Compound & System & Theory & Remark & Hirshfeld spin population of the CO ligand & Hirshfeld spin population on the trimethylamine ligand \\
\hline
gaseous CoCp(CO)(NMe3) & name: carbonyl(cyclopentadienyl)(trimethylamine)cobalt & ωB97X-D3(BJ) & a ground state's spin is unsure & -0.08 & 0.06 \\